Calculated properties

Compound & Symmetry & Case & Functional & Result & measured \\
\hline
SrCaO2 & P4/mmm & at 4 GPa & DFT-r2SCAN & lowest zone-center optical phonon frequency (negative if imaginary) 155.0 cm^-1; Tr(κL)/3 at 300 K 12.49 W/mK; κ_lat ⊥ c at 300 K 13.13 W/mK; κph ∥ c at 300 K 11.20 W/mK; Tr(κL)/3 at 300 K with zero isotopic mass variance 12.62 W/mK & - \\
ZrSiO4 & I41/amd & +1.5% biaxial strain in the (110) plane & r²SCAN+D3(BJ) & lowest zone-center optical phonon frequency (negative if imaginary) 141.6 cm^-1; average electronic part of the relative permittivity 3.898; zero-frequency electronic refractive index (directional average) 1.974 & unstrained ZrSiO4 (zircon, I41/amd): electronic permittivity 3.84 (above 10^12 Hz), refractive index 1.923 (at 589.3 nm, 293 K) \\
Si5CGe4 & I-4m2 & shear strain of +1.2% between the [110] and [001] directions & PET-OMAD-S (machine-learned potential) & lowest zone-center optical phonon frequency (negative if imaginary) 75.09 cm^-1 & - \\
Sr2Au3Ge & R-3m & +1.5% biaxial strain parallel to (0001) & DFT-HSE06 & lowest zone-center optical phonon frequency (negative if imaginary) 33.92 cm^-1 & - \\
La2GaAl2Ge & P-6m2 & - & DFT-PBEsol & lowest zone-center optical phonon frequency (negative if imaginary) 43.40 cm^-1 & - \\
SrIn5 & P6/mmm & - & DFT (LDA) & lowest zone-center optical phonon frequency (negative if imaginary) 36.60 cm^-1 & - \\
Zr5NbAu2 & P-4m2 & - & DFT-PBEsol & lowest zone-center optical phonon frequency (negative if imaginary) 87.72 cm^-1 & - \\
CoNi3Cu2Sn2 & Fmmm & at p = 1.5 GPa & DFT-PBEsol & lowest zone-center optical phonon frequency (negative if imaginary) 74.91 cm^-1 & - \\
PbZn3Se2Te2 & Pm & - & DFT-PBEsol & lowest zone-center optical phonon frequency (negative if imaginary) 31.07 cm^-1 & - \\
Ta2Nb2VN5 & P-6m2 & - & PET-OMat-S (machine-learned potential) & lowest zone-center optical phonon frequency (negative if imaginary) 79.15 cm^-1 & - \\
Mg3ZnO4 & Pm & - & DFT-r2SCAN & lowest zone-center optical phonon frequency (negative if imaginary) 122.1 cm^-1; average electronic part of the relative permittivity 3.091; zero-frequency electronic refractive index (directional average) 1.758 & - \\
Nb3Pt2 & I4/mmm & - & DFT-PBEsol & lowest zone-center optical phonon frequency (negative if imaginary) 74.55 cm^-1 & - \\
Cd5SnS5Te & P3m1 & on the lattice of Pb5SnS5Te & MACE-MPA-0 (machine-learned potential) & lowest zone-center optical phonon frequency (negative if imaginary) -31.94 cm^-1 & - \\
SrBaNBr & R-3m & - & DFT (LDA) & lowest zone-center optical phonon frequency (negative if imaginary) 39.41 cm^-1 & - \\
Sr2Ga2Al2TeS7 & Cm & +2.4% [100] uniaxial strain & DFT-PBEsol & lowest zone-center optical phonon frequency (negative if imaginary) 47.50 cm^-1; average electronic part of the relative permittivity 5.453; zero-frequency electronic refractive index (directional average) 2.335 & - \\
Ti2MoC2Si & P6_3mc & - & PET-OMAD-S (machine-learned potential) & lowest zone-center optical phonon frequency (negative if imaginary) 83.20 cm^-1 & - \\